Calculated properties

DD-RSH-CAM predicts that Sn_S in tungstenite (WS2) (space group P6_3/mmc) has a dNN(Sn–W) at q = -2 of 2.78 angstrom and a displacement of Sn from the lattice site in charge state -2 of 0.48 angstrom.